Computed values

[DFT-PBE] GaBiO2Te in I4mm: E_f = -0.79 eV atom⁻¹
[DFT-PBEsol] HfTi2NbSi4 in Pmmm: density of electronic states g(E) within roughly 0.2 eV on either side of the Fermi level = 0.578 states/eV per atom
[DFT (LDA)] Hf2SnSiO8 in I-4m2, +1.5% biaxial strain in the (001) plane: computed E_gap = 3.38 eV
[DFT-PBE] cubic PbTiO3 in Pm-3m: Hill-averaged shear modulus GH = 91.00 GPa, E_VRH = 232.5 GPa, c11 = 285.4 GPa, c12 = 118.3 GPa, c44 = 96.37 GPa [experiment: C11 = 234 GPa (cubic paraelectric, 783 K), C44 = 62 GPa (cubic paraelectric, 783 K); PbTiO3 (P4mm): Young's modulus = 81 GPa (298 K)]